Computed values

PET-MAD-S 1.6 (machine-learned potential) predicts that the Y-Ag-Al compound Y$_4$AgAl$_3$ (space group P4/mmm) has an average volume per atom of 23.6 Å^3/atom. r2SCAN+D3(BJ) predicts that Ti$_3$NbS$_8$ (titanium niobium sulfide) (space group P$\bar{3}$m1) has an E$_f$ of -1.49 eV/atom. PET-OMat-S (machine-learned potential) predicts that InGa4As4Sb (space group Cm) has a Θ$_D$ (elastic) of 277.8 K. HSE06 gives InMn$_2$GaO$_6$ (indium manganese gallium oxide) (space group R3) a calculated energy gap between occupied and unoccupied states of 1.416 eV and a largest atomic spin magnetic moment of 4.255 Bohr magnetons.